WCrSb₂ (P-6m2, hexagonal) by DFT (PBE) (remark: not the ground state) => total magnetic moment per atom 0.68 μB/atom
Mn₇Co (Pmmm, orthorhombic) by DFT (PBE) => total magnetic moment per atom 0.09 μB/atom
NaMnHfF₇ (Cmcm, orthorhombic) by PBE+U => total magnetic moment per atom 0.50 μB/atom
FeNi₅ (P-3m1, trigonal), under uniaxial strain of -1.2% in the [0001] direction by DFT (PBE) => total magnetic moment per atom 0.95 μB/atom
CuMnO2 (P-1), +4.5% biaxial strain in the (001) plane, other dimensions held by DFT (PBEsol) => total magnetic moment per atom 0.00 μB/atom
Co₂OS (R3m, rhombohedral) by DFT (PBE) => total magnetic moment per atom 0.00 μB/atom
Sr₂Mn₂O₅ (Pbam, orthorhombic), in the ferromagnetic phase by WC => total magnetic moment per atom 0.89 μB/atom
PrCu₃C₂ (P6/mmm, hexagonal) by DFT-LDA => total magnetic moment per atom 0.37 μB/atom
Fe4O3F5 (Amm2) by DFT (PBE) => total magnetic moment per atom 0.04 μB/atom
Co₃Pt₂Cu₃ (P-4m2, tetragonal), under uniaxial strain of +2.25% in the [001] direction by DFT (PBE) => total magnetic moment per atom 0.75 μB/atom
copper(II) gallate (Fd-3m, cubic), lattice parameters set to MnGa₂O₄ values by revPBE => total magnetic moment per atom 0.00 μB/atom
GdRu₂ (Fd-3m, cubic), +1.2% equibiaxial strain in (001) by DFT-LDA => total magnetic moment per atom 2.25 μB/atom; vs observed: unstrained GdRu2 (MgZn2 type, P63/mmc): saturation moment per atom = 2.1 μB (0 K)